Simulation summary

Calculations on rhombohedral SnGeSe₂ (space group R3m) (temperature: 900, bands: hse06, carriers: electrons, doping: 19) with AMSET without the carriers' screening of phonons (r²SCAN's bands fitted to HSE06's, with spin-orbit coupling) yield a POP share of the total electron scattering rate at 900 K (pure crystal) of 69 %, a Fröhlich scattering rate for electrons in the pristine material at 900 K of 122.9 per ps, an electrical conductivity at an electron concentration of 10¹⁹ cm⁻³ and 900 K (AMSET) of 36 S/cm and an AMSET-predicted Seebeck coefficient α at 900 K for 10¹⁹ cm⁻³ electron doping of -430 μV/K.